Calculated properties

| compound | case | functional | remark | energy of the transition state relative to the gas-phase reactant [eV] |
|---|---|---|---|---|
| reaction Ru(C6H6)(chd)* → Ru(cyclo[CH2CHCHCHCHCH])(C6H6)* + H* on Ru(0001) precovered with 10.1 H per nm² | 1.59 nm² cell, chd: 1,3-cyclohexadiene | r²SCAN+rVV10//rev-vdW-DF2 | the same calculation in rev-vdW-DF2 missed its lab check on clean surfaces' barriers; the search may have missed a lower arrangement of the layer; any barrier to entering the layer is left out | -0.54 |
| the reaction HCOOH* → HCOO* + H* on Mo(110) precovered with 10.7 O per nm² | 1.12 nm² cell | r²SCAN+rVV10//rev-vdW-DF2 | the same calculation in rev-vdW-DF2 missed its lab check on clean surfaces' barriers; the layer has a lower arrangement that the search missed; counts from the reactant's rearranged layer; the top may be too high, as its layer is in a higher form than the reactant's; any barrier to entering the layer is left out | -0.27 |